Calculations on acac adsorbed on Si-terminated MnP-type RhSi(011) (axes b < a < c) (acac: acetylacetonate) with rev-vdW-DF2 yield a net adsorbate charge (Bader partitioning of the electron density) of -1.58 e, a ΔWF on adsorption, 1.58 nm² per adsorbate of -0.21 eV and a highest unscaled harmonic adsorbate frequency ω_max of 3047 1/cm.
Calculations on Ru(C2H5)Cp(CO)2 adsorbed on Ru(10-15) precovered with 8.9 NH per nm² (slab cell with a surface area of 1.69 nm²) with rev-vdW-DF2 yield a net adsorbate charge (Bader partitioning of the electron density) of -0.89 e, a work function shift upon adsorption of 0.29 eV and a highest unscaled harmonic adsorbate frequency ω_max of 3163 1/cm.
With rev-vdW-DF2, we obtain for atomic N adsorbed on Mo(110) precovered with 10.7 F per nm² (1.12 nm² cell) (remark: the layer rearranges into a higher form than its reference, and a lower one may exist; the layer has a lower arrangement that the search missed) a net adsorbate charge (Bader partitioning of the electron density) of -1.15 e, a work function shift upon adsorption of 0.40 eV and a highest unscaled harmonic adsorbate frequency ω_max of 586 1/cm.
With rev-vdW-DF2, we obtain for CH₃N(CH)CH₃/NiAl(110) with mixed Al/Ni termination a net adsorbate charge (Bader partitioning of the electron density) of -1.06 e, a ΔWF on adsorption, 0.94 nm² per adsorbate of -0.87 eV and a highest unscaled harmonic adsorbate frequency ω_max of 3010 1/cm.
With rev-vdW-DF2, we obtain for CH₃N(C)CH₂CN(CH)CH₃ on Ni(111) a net adsorbate charge (Bader partitioning of the electron density) of -0.71 e, a ΔWF on adsorption, 0.85 nm² per adsorbate of -1.90 eV and a highest unscaled harmonic adsorbate frequency ω_max of 3039 1/cm.
With r2SCAN+rVV10, we obtain for NbCl₅/TiN(100), clean surface (molecular adsorbate, areal density 0.86 nm⁻²) a Bader net charge on the adsorbed molecule or its fragments of -1.27 e, a Δφ upon adsorption of 2.29 eV and an absolute Hirshfeld spin moment of the adsorbate of 0.95 Bohr magnetons.
With r2SCAN+rVV10, we obtain for adsorbed WF₆ on clean Pnma NiSi(010), with b the shortest cell edge (molecular adsorbate, areal density 0.89 nm⁻²) (remark: partly dissociated, with a bond stretched by over 18%; the thin slab distorts; the surface is metastable, as it has a lower form; at best metastable, as a reacted form is lower in r2SCAN+rVV10) a Bader net charge on the adsorbed molecule or its fragments of -1.50 e and a Δφ upon adsorption of 0.41 eV.
With r2SCAN+rVV10, we obtain for HCl(ads) on a-HfO₂, OH site density 6.7 /nm² (molecular adsorbate, areal density 0.84 nm⁻²) (remark: one small patch, and a learned potential made the glass; at best metastable, as a reacted form is lower in r2SCAN+rVV10) a Bader net charge on the adsorbed molecule or its fragments of -0.09 e and a change in vacuum level on adsorption of 0.68 eV.
With rev-vdW-DF2, we obtain for SiBr₂CH₃ on the Si-terminated (110) surface of Mo₃Si a net adsorbate charge (Bader partitioning of the electron density) of -0.35 e, a ΔWF on adsorption, 1.35 nm² per adsorbate of -0.13 eV and a highest unscaled harmonic adsorbate frequency ω_max of 3033 1/cm.
Calculations on CF2 adsorbed on Si0.5Ge0.5(100)-(2×1), with one Cl on each dimer atom (coverage 0.82 per nm², intact) with r2SCAN+rVV10 (remark: one random arrangement of the alloy; at best metastable, as a reacted form is lower in r2SCAN+rVV10) yield a Bader net charge on the adsorbed molecule or its fragments of -0.02 e and a change in vacuum level on adsorption of -0.14 eV.
Calculations on CNH₂ adsorbate on IrSi(011) with Si termination, indexed with axes b < a < c with rev-vdW-DF2 yield a net adsorbate charge (Bader partitioning of the electron density) of 0.00 e, a ΔWF on adsorption, 1.57 nm² per adsorbate of -0.68 eV and a highest unscaled harmonic adsorbate frequency ω_max of 3504 1/cm.
Calculations on CNH adsorbate on PtSi(011) with Si termination, indexed with axes b < a < c with rev-vdW-DF2 yield a net adsorbate charge (Bader partitioning of the electron density) of -0.43 e, a ΔWF on adsorption, 1.58 nm² per adsorbate of -0.57 eV and a highest unscaled harmonic adsorbate frequency ω_max of 3486 1/cm.